GGA-PBEsol gives NbRu6TaTi4 [Amm2, #38] an E_mix (ref. Ti2TaRu3 and Ti2NbRu3, both Cmmm) of -0.314 meV/atom.